compound, space group, system, theory, remark, result, lab value
Co₂IrRu₂, R3m, "gold-on-cobalt substitution (next to 6 Co and 6 Ru), doped with 25% gold", SOGGA11, doubtful, net spin moment of the cell 2.687 μB, -
Co₃AlMo₂Ti₆, Cmmm, -, PET-OMat-S (machine-learned potential), -, bulk modulus 151 GPa, -
La₂O, P4/mmm, "neutral hydrogen in an interstitial position, supercell of 24 atoms, under lanthanum-rich conditions", LDA, doubtful: it includes the strain energy of another functional's geometry, formation energy -0.88 eV, -
rubidium indium selenide (RbInSe₂), C2/m, -, r2SCAN, -, electron effective mass 0.16 electron masses, -
Pb₃MgS₂Se₂, R3̄m, -, PET-OMat-S (machine-learned potential), -, shear modulus (Hill average) 27.11 GPa; Young's modulus (Hill average) 69.28 GPa; elastic constant C11 75.40 GPa; elastic constant C12 35.68 GPa; elastic constant C13 38.74 GPa; elastic constant C33 93.82 GPa, -
dirubidium rhodizonate (RbC₃O₃), C2/m, -, DSH, doubtful, theoretical widest gap near the Fermi level 2.893 eV, -
AlGa₂B₂As₅(010) surface, Cm, 5.6 Å thick film, r2SCAN, -, theoretical smallest direct gap 0.496 eV, -
Sr2In2O5, C2/m, "(100) surface, 14.4 Å film", r2SCAN, -, surface energy 0.68 J/m², -
TiCeGe(100) surface, I4/mmm, 4.0 Å thick film, PBEsol, -, surface energy 1.54 J/m², -
ZnSr₂Ba, C2/m, "cadmium-on-zinc substitution, 1/8 substitution", HSEsol, -, density of states within about 0.4 eV of the Fermi level 0.840 states/eV per atom, -
ordered Mg₀.₅Zn₀.₅Sn₂O₃, Cm, "2D sheet, 1L", HISS, -, theoretical band gap 3.55 eV, -
CsLiCdO2, P-1, -, r2SCAN, -, theoretical smallest direct gap 2.116 eV, -
GeSbF₅, P1, -, G0W0+BSE, -, binding energy of the lowest direct exciton 1.137 eV; energy of the lowest bright exciton 5.609 eV; refractive index at 589 nm with excitons 1.846, -
titanite-type AlCaSiO₄F, -, -, PBEsol, -, bulk modulus 131 GPa, -
SnCu₂Zr, P6₃/mmc, -, MACE-MPA-0 (machine-learned potential), -, shear modulus (Hill average) 38.02 GPa; Young's modulus (Hill average) 103.8 GPa; elastic constant C11 176.6 GPa; elastic constant C12 135.3 GPa; elastic constant C13 77.90 GPa; elastic constant C33 214.6 GPa, -
copper dioxide (CuO₂), R3̄m, "2D sheet, 4-layer slab", LDA+U, -, density of states within about 0.2 eV of the Fermi level 1.021 states/eV per atom, -
MnSeF, P3m1, "2D sheet, 4-layer slab", r2SCAN+rVV10, -, magnetic moment 1.33 μB per atom, -
YScTa2Ir4SbP3, Pm, -, PBEsol, -, theoretical band gap 0.37 eV, -
In₄AuPdLa₁₂, P6̄2m, -, PBEsol, -, elastic Debye temperature 164.6 K, -
V₄N, Pm3̄m, -, HISS, -, theoretical band gap 0.00 eV, -
TaWCo4, P-3m1, "(10-10) surface, 12.1 Å film", EAM (force field), -, surface energy 2.46 J/m², -
tetragonal BiOBr, P4/nmm, "sheet, 1 layer", r2SCAN+rVV10, -, ionization energy 7.57 eV, "BiOBr (P4/nmm): ionisation energy 5.94 eV (as-prepared powder, UPS)"
GaAlTe₅, Cmc2₁, -, r2SCAN+rVV10, doubtful: two programs disagree under rev-vdW-DF2, electron effective mass 0.28 electron masses, -
Ti₆NO, P3̄1c, -, SevenNet-l3i5 (machine-learned potential), without LO-TO splitting, highest zone-center phonon 488 cm⁻¹, -